Relaxed structures from a DFT study of Al on In's site next to Mo on In's site in In2O3 (Ia-3)

They can include metastable forms, forms that only their symmetry keeps from distorting, and reference structures, such as a clean host or a free molecule. Many lattices were held, and may come from another functional. Learned potentials proposed many of the starting structures, and made any amorphous part.

A supercell with the defect (1 Al, 30 In, 1 Mo and 48 O atoms, charge +3), relaxed in r2SCAN:
80
Lattice="0 10.157 0 0 0 -10.157 -10.157 0 0" pbc="T T T"
In -2.521 2.19 -10.092
In -7.669 2.863 -10.127
In -10.152 5.059 -10.135
In -5.093 5.114 -10.139
Al -10.037 10.092 -10.026
O -1.298 8.885 -9.352
O -6.507 1.362 -9.195
O -3.653 3.751 -9.185
O -8.729 6.449 -9.19
O -0.84 1.261 -8.975
O -4.076 6.568 -8.858
O -3.718 0.948 -8.775
O -9.209 3.665 -8.805
O -6.057 8.756 -8.84
O -8.873 9.312 -8.804
O -6.427 4.118 -8.726
O -1.329 6.078 -8.731
In -5.089 2.562 -7.953
In -10.131 7.639 -7.983
In -2.171 10.119 -7.678
In -7.286 0.014 -7.631
In -7.964 5.085 -7.607
In -2.87 5.088 -7.629
In -10.148 2.514 -7.315
In -5.108 7.603 -7.295
O -8.807 0.974 -6.493
O -1.319 4.111 -6.53
O -6.421 6.046 -6.506
O -3.748 9.194 -6.494
O -6.021 1.411 -6.403
O -4.085 3.614 -6.397
O -9.197 6.528 -6.42
O -0.979 8.745 -6.418
O -1.443 1.334 -6.089
O -3.672 6.388 -6.063
O -6.553 8.807 -6.056
O -8.735 3.734 -6.046
In -10.132 0.013 -5.11
In -7.61 2.211 -5.079
In -2.482 2.91 -5.102
In -5.095 5.043 -5.098
In -10.149 5.1 -5.092
In -7.645 7.269 -5.074
In -2.569 7.923 -5.141
In -5.141 10.099 -5.085
O -6.501 3.73 -4.083
O -1.418 6.509 -4.08
O -8.815 8.816 -4.045
O -3.415 1.15 -3.874
O -6.041 6.498 -3.774
O -9.19 1.418 -3.701
O -0.958 3.686 -3.737
O -4.057 8.795 -3.688
O -6.385 0.964 -3.629
O -3.731 4.002 -3.648
O -8.814 6.047 -3.633
O -1.486 9.309 -3.556
In -5.121 2.556 -2.822
In -10.118 7.586 -2.801
In -8.027 0.026 -2.474
Mo -2.81 0 -2.542
In -7.277 5.071 -2.529
In -2.213 5.07 -2.548
In -5.126 7.6 -2.25
In -10.133 2.562 -2.19
O -1.475 0.783 -1.589
O -4.04 1.352 -1.403
O -8.805 4.075 -1.408
O -3.724 6.15 -1.438
O -6.417 9.196 -1.431
O -6.05 3.647 -1.292
O -0.953 6.427 -1.342
O -9.343 8.855 -1.227
O -3.468 9 -1.213
O -1.427 3.637 -0.982
O -6.512 6.442 -0.987
O -8.965 1.25 -0.813
In -5.128 0.047 -0.007
In -2.463 7.283 -0.013
In -7.645 7.982 -0.006

A supercell with the defect (1 Al, 30 In, 1 Mo and 48 O atoms, charge +3), relaxed in HSE06:
80
Lattice="0 10.157 0 0 0 -10.157 -10.157 0 0" pbc="T T T"
In -2.531 2.194 -10.095
In -7.667 2.865 -10.121
In -10.148 5.057 -10.131
In -5.092 5.113 -10.138
Al -10.017 10.086 -10.006
O -1.295 8.876 -9.344
O -6.511 1.365 -9.184
O -3.653 3.754 -9.175
O -8.725 6.448 -9.181
O -0.846 1.259 -8.974
O -4.069 6.571 -8.864
O -3.717 0.956 -8.775
O -9.202 3.666 -8.803
O -6.057 8.765 -8.845
O -8.864 9.301 -8.794
O -6.421 4.112 -8.722
O -1.324 6.077 -8.732
In -10.132 7.635 -7.978
In -5.086 2.56 -7.947
In -2.176 10.122 -7.677
In -7.285 0.017 -7.628
In -7.958 5.084 -7.605
In -2.867 5.087 -7.63
In -10.145 2.516 -7.313
In -5.108 7.603 -7.305
O -8.808 0.983 -6.49
O -1.315 4.108 -6.531
O -6.417 6.053 -6.509
O -3.755 9.183 -6.503
O -6.026 1.405 -6.399
O -4.078 3.611 -6.394
O -9.191 6.529 -6.417
O -0.99 8.75 -6.416
O -1.444 1.338 -6.087
O -3.675 6.382 -6.074
O -6.562 8.803 -6.066
O -8.731 3.737 -6.049
In -10.13 0.016 -5.117
In -7.608 2.213 -5.075
In -2.476 2.919 -5.103
In -5.098 5.04 -5.102
In -10.146 5.102 -5.093
In -7.646 7.267 -5.075
In -2.583 7.918 -5.145
In -5.155 10.085 -5.087
O -6.498 3.73 -4.078
O -1.417 6.517 -4.078
O -8.831 8.816 -4.045
O -3.424 1.141 -3.852
O -6.052 6.491 -3.775
O -9.189 1.416 -3.698
O -0.961 3.697 -3.737
O -4.071 8.787 -3.71
O -6.387 0.97 -3.628
O -3.731 3.998 -3.648
O -8.813 6.051 -3.631
O -1.506 9.311 -3.549
In -5.124 2.556 -2.814
In -10.115 7.577 -2.8
Mo -2.803 0.002 -2.551
In -8.03 0.02 -2.475
In -7.278 5.069 -2.528
In -2.213 5.07 -2.549
In -5.125 7.597 -2.261
In -10.129 2.569 -2.192
O -1.504 0.819 -1.631
O -4.055 1.358 -1.387
O -8.803 4.07 -1.402
O -3.722 6.154 -1.439
O -6.413 9.187 -1.434
O -6.059 3.651 -1.291
O -0.953 6.417 -1.342
O -9.327 8.846 -1.226
O -3.457 9.013 -1.242
O -1.424 3.632 -0.984
O -6.507 6.439 -0.994
O -8.965 1.246 -0.817
In -5.137 0.06 -0.01
In -2.455 7.276 -0.014
In -7.636 7.975 -0.005

A supercell with the defect (1 Al, 30 In, 1 Mo and 48 O atoms, charge +3), relaxed in PBEsol:
80
Lattice="0 10.157 0 0 0 -10.157 -10.157 0 0" pbc="T T T"
In -2.524 2.191 -10.086
In -7.669 2.866 -10.129
In -10.153 5.061 -10.136
In -5.095 5.116 -10.137
Al -10.071 10.103 -10.058
O -1.311 8.886 -9.347
O -6.508 1.364 -9.192
O -3.657 3.752 -9.18
O -8.73 6.451 -9.189
O -0.849 1.271 -8.965
O -4.075 6.569 -8.856
O -3.723 0.951 -8.77
O -9.207 3.668 -8.806
O -6.061 8.761 -8.84
O -8.884 9.319 -8.818
O -6.428 4.116 -8.727
O -1.329 6.079 -8.734
In -5.09 2.561 -7.952
In -10.132 7.646 -7.99
In -2.173 10.123 -7.674
In -7.292 0.014 -7.637
In -7.966 5.087 -7.61
In -2.871 5.089 -7.629
In -10.149 2.516 -7.313
In -5.11 7.605 -7.295
O -8.808 0.979 -6.492
O -1.319 4.109 -6.528
O -6.422 6.048 -6.505
O -3.749 9.195 -6.486
O -6.024 1.406 -6.403
O -4.08 3.615 -6.398
O -9.197 6.53 -6.426
O -0.985 8.748 -6.419
O -1.443 1.334 -6.084
O -8.736 3.735 -6.05
O -3.677 6.391 -6.067
O -6.553 8.807 -6.063
In -10.132 0.012 -5.112
In -7.607 2.211 -5.081
In -2.479 2.911 -5.1
In -5.096 5.041 -5.101
In -10.148 5.102 -5.096
In -7.645 7.267 -5.079
In -2.571 7.925 -5.139
In -5.143 10.096 -5.081
O -6.497 3.728 -4.081
O -1.417 6.511 -4.08
O -8.813 8.817 -4.052
O -3.389 1.151 -3.848
O -6.044 6.496 -3.774
O -9.189 1.417 -3.705
O -0.957 3.693 -3.735
O -3.731 4 -3.652
O -4.046 8.803 -3.679
O -6.379 0.969 -3.63
O -8.813 6.05 -3.638
O -1.476 9.309 -3.548
In -5.116 2.555 -2.817
In -10.116 7.585 -2.808
In -8.026 0.024 -2.48
In -7.275 5.073 -2.53
In -2.214 5.07 -2.548
Mo -2.797 10.15 -2.527
In -10.128 2.565 -2.19
In -5.125 7.601 -2.25
O -1.451 0.723 -1.522
O -4.025 1.355 -1.397
O -8.805 4.08 -1.407
O -3.727 6.145 -1.435
O -6.416 9.196 -1.432
O -6.056 3.65 -1.293
O -0.958 6.425 -1.345
O -9.336 8.851 -1.238
O -3.477 8.994 -1.207
O -1.427 3.63 -0.989
O -6.512 6.445 -0.989
O -8.961 1.257 -0.826
In -5.129 0.05 -0.008
In -2.468 7.282 -0.013
In -7.65 7.989 -0.009

A supercell with the defect (1 Al, 30 In, 1 Mo and 48 O atoms, charge +3), relaxed in RPBE:
80
Lattice="0 10.157 0 0 0 -10.157 -10.157 0 0" pbc="T T T"
In -2.519 2.192 -10.077
In -7.672 2.864 -10.131
In -5.099 5.121 -10.134
In 0 5.063 -10.136
Al -10.08 10.108 -10.067
O -1.319 8.9 -9.36
O -6.514 1.357 -9.201
O -3.648 3.761 -9.186
O -8.72 6.447 -9.197
O -0.838 1.28 -8.974
O -4.08 6.587 -8.861
O -3.729 0.947 -8.756
O -9.215 3.661 -8.811
O -6.058 8.748 -8.848
O -8.895 9.334 -8.816
O -6.426 4.12 -8.717
O -1.325 6.083 -8.722
In -5.092 2.561 -7.955
In -10.127 7.654 -7.996
In -2.171 10.116 -7.678
In -7.291 0.013 -7.639
In -7.972 5.089 -7.61
In -2.873 5.091 -7.629
In -10.154 2.511 -7.315
In -5.112 7.608 -7.291
O -8.812 0.974 -6.502
O -1.317 4.108 -6.541
O -6.419 6.044 -6.515
O -3.754 9.199 -6.496
O -6.018 1.417 -6.396
O -4.086 3.601 -6.393
O -9.203 6.544 -6.421
O -0.979 8.733 -6.414
O -1.457 1.321 -6.083
O -3.669 6.383 -6.06
O -6.561 8.817 -6.055
O -8.73 3.739 -6.046
In -10.131 0.007 -5.113
In -7.609 2.21 -5.081
In -2.484 2.905 -5.1
In -5.099 5.037 -5.101
In -10.153 5.102 -5.098
In -7.645 7.268 -5.076
In -2.57 7.923 -5.139
In -5.135 10.102 -5.077
O -6.509 3.731 -4.082
O -1.426 6.501 -4.082
O -8.795 8.823 -4.051
O -3.37 1.148 -3.856
O -6.036 6.508 -3.782
O -9.194 1.426 -3.711
O -0.957 3.676 -3.741
O -4.036 8.795 -3.676
O -6.37 0.963 -3.614
O -3.738 4.005 -3.643
O -8.819 6.044 -3.629
O -1.458 9.304 -3.541
In -5.114 2.554 -2.815
In -10.116 7.588 -2.808
In -8.025 0.032 -2.476
In -7.274 5.072 -2.529
In -2.216 5.069 -2.548
Mo -2.785 10.148 -2.52
In -10.134 2.562 -2.189
In -5.126 7.601 -2.247
O -1.424 0.702 -1.508
O -4.007 1.366 -1.395
O -8.812 4.085 -1.417
O -3.735 6.137 -1.443
O -6.409 9.203 -1.445
O -6.05 3.635 -1.282
O -0.958 6.437 -1.341
O -9.349 8.85 -1.232
O -3.472 8.994 -1.191
O -1.438 3.638 -0.987
O -6.527 6.443 -0.986
O -8.955 1.253 -0.818
In -5.12 0.045 -0.009
In -2.472 7.286 -0.012
In -7.655 7.995 -0.014
